Simulation summary

compound, space group, case, theory, N–N bond length at the defect [Å]
A-lanthanum oxide, -, "pair made of a N substitutional on O and a N substitutional on O, defect charge +2, pair on a 6-fold O site and a 4-fold O site, point group Cs", HSE06 at r2SCAN's lattice, 1.253
wurtzite gallium nitride, No. 186, "pair made of a N interstitial and a Sc substitutional on Ga, charge state +1, Cs symmetry", PBEsol at r2SCAN's lattice, 1.261